DFT results

Formula & Space group & System & Method & Electron work function [eV] \\
\hline
Pd$_2$SrSb (100) surface & Pnma & 7.8 Å film & DFT (PBEsol) & 4.3 \\
Pt$_4$YGe (001) surface & Pmma & 6.8 Å film & DFT (PBEsol) & 3.7 \\
Pd5Se4 & P21/c & (010) surface, 9.2 Å film & vdW-DF2 & 5.2 \\
Co$_2$Ir$_3$ (10$\bar{1}$1) surface & R$\bar{3}$m & 6.9 Å film & r2SCAN meta-GGA & 5.0 \\